At the PBE+D3(BJ) level, AsSbSe2Te (R3m, no. 160) shows a density of 6.233 g/cm³, a mean distance to the nearest neighbour of 2.780 Å, a lattice constant a of 3.988 Å and a mean distance from the As site to its 3 nearest neighbours of 2.674 Å. At the DFT-PBE level, SrSnZrTiO6 (F-43m) shows a density of 5.503 g/cm³, a mean distance to the nearest neighbour of 2.159 Å, a lattice constant a of 8.107 Å and a mean distance from the Zr site to its 6 nearest neighbours of 2.086 Å. According to DFT-PBEsol, BaLaPd4As4 (C2/m, no. 12) has a density of 8.430 g/cm³, a mean distance to the nearest neighbour of 2.669 Å, a lattice constant a of 11.21 Å, a lattice constant b of 4.367 Å, a lattice constant c of 8.761 Å and a β of the conventional cell of 113.1 °. At the DFT-PBE level, NbVSi2 (Cmmm) shows a density of 5.715 g/cm³, a mean distance to the nearest neighbour of 2.512 Å, a lattice constant a of 3.423 Å, a lattice constant b of 4.495 Å, a lattice constant c of 7.555 Å and a mean distance from the Nb site to its 12 nearest neighbours of 2.818 Å. According to DFT-PBE, MgCo4O5 (R3m, no. 160) has a density of 4.862 g/cm³, a mean distance to the nearest neighbour of 1.952 Å, a lattice constant a of 3.215 Å, a lattice constant c of 38.94 Å and a mean distance from the Co site to its 4 nearest neighbours of 1.960 Å. At the DFT-PBEsol level, RbNbO3 (Pm-3m) shows a density of 5.761 g/cm³, a mean distance to the nearest neighbour of 2.180 Å, a lattice constant a of 4.026 Å and a mean distance from the Rb site to its 12 nearest neighbours of 2.847 Å. According to DFT-PBEsol, Ta4Ti2N3 (C2/m, no. 12) has a density of 12.55 g/cm³, a mean distance to the nearest neighbour of 2.108 Å, a lattice constant a of 5.173 Å, a lattice constant b of 9.103 Å, a lattice constant c of 4.845 Å and a β of the conventional cell of 91.69 °. At the DFT-PBE level, rock-salt CaSe shows a density of 3.726 g/cm³, a mean distance to the nearest neighbour of 2.982 Å, a lattice constant a of 5.965 Å and a mean distance from the Se site to its 6 nearest neighbours of 2.982 Å. When it is measured, the density is 3.8 g/cm³ and a = 5.91 Å (rocksalt). At the DFT-PBEsol level, Ru4GeC3 (R3m, no. 160) shows a density of 8.617 g/cm³, a mean distance to the nearest neighbour of 1.993 Å, a lattice constant a of 6.030 Å, a lattice constant c of 9.418 Å and a mean distance from the C site to its 13 nearest neighbours of 2.799 Å. According to DFT-PBEsol, GdYPt2Sn2 (R3m, no. 160) has a density of 10.17 g/cm³, a mean distance to the nearest neighbour of 2.839 Å, a lattice constant a of 4.658 Å, a lattice constant c of 22.78 Å and a mean distance from the Sn site to its 4 nearest neighbours of 2.851 Å. At the DFT-PBE level, PdNi3Si4 (Pmc21, no. 26) shows a density of 6.325 g/cm³, a mean distance to the nearest neighbour of 2.318 Å, a lattice constant a of 3.366 Å, a lattice constant b of 11.55 Å, a lattice constant c of 5.330 Å and a mean distance from the Pd site to its 10 nearest neighbours of 2.594 Å. According to r²SCAN+D3(BJ), CuSe (Pmmn, no. 59) has a density of 6.624 g/cm³, a mean distance to the nearest neighbour of 2.400 Å, a lattice constant a of 2.819 Å, a lattice constant b of 3.920 Å, a lattice constant c of 6.465 Å and a mean distance from the Se site to its 4 nearest neighbours of 2.520 Å. When CuSe (klockmannite, P63/mmc) is measured, the density is 6.122 g/cm³ (298 K, X-ray density).